compound & space group & functional & ε1 at 633 nm & imaginary part of the dielectric function at 633 nm \\
\hline
AuCu2Pt5 & Pbam, no. 55 & r2SCAN meta-GGA & -16 & 21 \\